Compound	Space group	System	Method	Result	experiment
CsBr2F	P4/mmm	-	r2SCAN+rVV10 with independent particles and HSE06's gap	electronic permittivity by independent particles 3.44; spread of the onset of absorption between polarisations 1.07 eV; limiting solar efficiency of a film 500 nm thick 0.2 %; absorption coefficient at 589 nm 0.00 per μm	-
MgRbSb	No. 129	-	r2SCAN+rVV10 with independent particles and r2SCAN+rVV10's gap	electronic permittivity by independent particles 7.41; spread of the onset of absorption between polarisations 0.44 eV	-
niobium oxide dichloride	No. 31	-	r2SCAN+rVV10 with independent particles and HSE06's gap	electronic permittivity by independent particles 5.17; limiting solar efficiency of a film 500 nm thick 13.2 %; absorption coefficient at 589 nm 1.30 per μm	-
chalcopyrite cadmium germanium phosphide	-	-	r2SCAN with independent particles and r2SCAN's gap	electronic permittivity by independent particles 11.19; spread of the onset of absorption between polarisations 0.22 eV	electronic permittivity 9.85 (chalcopyrite)
Ba2AsI	R-3m	-	an independent-particle absorption spectrum (r2SCAN+rVV10, shifted to HSE06's gap)	electronic permittivity by independent particles 5.70; long-wave birefringence by independent particles 0.011; long-wave refractive index by independent particles 2.39; spread of the onset of absorption between polarisations 0.08 eV; theoretical height of the onset of absorption above the band gap 0.02 eV	-
Cu2ZnSnS4	Pmn21	-	r2SCAN+rVV10 with independent particles and HSE06's gap	electronic permittivity by independent particles 7.55; spread of the onset of absorption between polarisations 0.15 eV; limiting solar efficiency of a film 500 nm thick 31.1 %; absorption coefficient at 589 nm 7.84 per μm	Cu2ZnSnS4 (I-4): electronic permittivity 6.95 (Sellmeier extrapolation to infinite wavelength, spectroscopic ellipsometry)
HfTi2Se2S4	Cm	gap: HSE06, wavelength: 1350, thickness: 500	r2SCAN+D4 with independent particles and HSE06's gap	electronic permittivity by independent particles 12.99	-
B$_{3}$AsSe$_{6}$	No. 148	-	r2SCAN with independent particles and HSE06's gap	electronic permittivity by independent particles 4.53; Abbe number 11.6; spread of the onset of absorption between polarisations 0.03 eV; absorption coefficient at 589 nm 0.00 per μm	-
Ca2ZnH6	Fm-3m	-	r2SCAN with independent particles and r2SCAN's gap	electronic permittivity by independent particles 5.69; spread of the onset of absorption between polarisations 0.00 eV	-
Sn$_{2}$CsBr$_{5}$	No. 140	-	r2SCAN+rVV10 with independent particles and HSE06's gap	electronic permittivity by independent particles 4.74; Abbe number 11.8; spread of the onset of absorption between polarisations 0.78 eV; limiting solar efficiency of a film 500 nm thick 2.1 %; absorption coefficient at 589 nm 0.00 per μm	-
MgTeCl$_{6}$	No. 162	-	r2SCAN+rVV10 with independent particles and G0W0's gap	electronic permittivity by independent particles 3.45; Abbe number 28.8; spread of the onset of absorption between polarisations 0.03 eV; limiting solar efficiency of a film 500 nm thick 0.0 %; absorption coefficient at 230 nm 0.00 per μm	-
AlBe$_{2}$LiC$_{2}$	No. 160	-	an independent-particle absorption spectrum (r2SCAN, shifted to HSE06's gap)	electronic permittivity by independent particles 6.46; long-wave birefringence by independent particles 0.039; long-wave refractive index by independent particles 2.54; spread of the onset of absorption between polarisations 1.04 eV; theoretical height of the onset of absorption above the band gap 1.94 eV	-